Within r2SCAN, the H_i-O_Ni defect pair (O off-center) in nickel monosilicide (NiSi) [Pnma, no. 62] (MnP-structured host, 96-site supercell, separation 2.68 Å, disjoint first-neighbour shells, local environment of H: 3 Ni, 1 Si and of O: 3 Si) is found to have an O off-site displacement of 1.15 Å.